formula	space group	functional	result
V2Al3	C2/m, no. 12	r²SCAN	volume per atom 15 Å^3/atom
Zr4CuAl	I422, no. 97	G0W0@r²SCAN	G0W0 electron lifetime at 2 eV 5.0 fs; hot-electron inelastic mean free path at 2 eV calculated with G0W0 1.4 nm; hot-electron inelastic mean free path at 5 eV calculated with G0W0 0.3 nm; G0W0 hole lifetime at 2 eV 2.2 fs; G0W0 hole inelastic mean free path at 2 eV 0.7 nm